Calculated properties

CsAgHfF6 [P312, No. 149] | PET-MAD-S 1.6 (machine-learned potential) | V/N 22 A^3/atom
Cs2TiTeO6 [Fm-3m] | PBEsol | E_form -1.7 eV per atom
WMo2Se2Te4 [P-6m2, No. 187], -4.5% biaxial strain in the (0001) plane | PBEsol+DMFT | maximum dynamically screened moment of a d shell in the paramagnetic state 0.007 Bohr magnetons | maximum equal-time d-shell moment 1.760 Bohr magnetons
Pb3Bi2Te6 [R-3m] | GFN1-xTB (tight binding) | B0 77 GPa
ScSeO [Cmce, No. 64] | r2SCAN | E_form -2.5 eV per atom
Al5N2P2Sb [R3m, No. 160] | N12 | V/N 16 A^3/atom
Sr2AlNbO6 [I4/m], +2.4% uniaxial strain along [110] | PBEsol | unit-cell parameter c 7.722 Å | mass density 5.486 g/cm³ | mean distance to the closest neighbouring atom 2.075 Å | minimum distance from Al to its nearest neighbors 1.891 Å | d_max from Al to its first coordination shell 1.972 Å | average transverse strain -0.590 %
ordered Nb0.5Ta0.5Mo2 [P3m1, No. 156] | BEEF-vdW | V/N 17 A^3/atom